DFT results

DFT (r2SCAN) run on RbFr₂F₃ [#71] finished: mean Bader basin volume V_Bader of Fr = 39.6 Å³, mean Bader basin volume V_Bader of Rb = 27.5 Å³, mean Bader basin volume V_Bader of F = 18.4 Å³
DFT (r2SCAN) run on Cu₃Pd₂Eu [#191] finished: mean Bader basin volume V_Bader of Eu = 18.6 Å³, mean Bader basin volume V_Bader of Pd = 17.9 Å³, mean Bader basin volume V_Bader of Cu = 14.6 Å³